{"formula": "ligand-exchange intermediate for TaF5(g) + AlCl3(g) → TaClF4(g) + AlCl2F(g)", "case": "S = 0, new bonds formed and old bonds not yet broken", "xc": "ωB97M-V//ωB97X-D3(BJ)", "remark": "not checked against measurements", "enthalpy at 298 K relative to the separated reactants [kJ/mol]": -127.8}
{"formula": "the reaction SiCl* + H* → HCl* + Si* on Si-terminated tetragonal WSi2(112)", "xc": "optB88-vdW//rev-vdW-DF2", "remark": "the same calculation in rev-vdW-DF2 missed its lab check", "activation barrier from the separately adsorbed reactants [eV]": 1.62}
{"formula": "Ta5N6", "sg": "P63/mcm", "case": "r2SCAN structure", "xc": "PBEsol", "mean Fermi velocity [×10⁵ m/s]": 3.42}
{"formula": "CH2CHCH* dissociation to CHCHCH* + H* on Si-terminated PtSi(011) (cell axes ordered b < a < c)", "xc": "harmonic transition-state theory on optB88-vdW//rev-vdW-DF2", "remark": "the same calculation in rev-vdW-DF2 missed its lab check on barriers; the barrier may be too low, as DFT didn't follow the whole path", "log10 of the forward rate constant in s⁻¹ (200 °C)": -2.5, "log10 of the forward rate constant in s⁻¹ (300 °C)": 0.2, "log10 of the forward rate constant in s⁻¹ (400 °C)": 2.1, "log10 of the backward rate constant in s⁻¹ (300 °C, per site at unit coverages)": 2.6}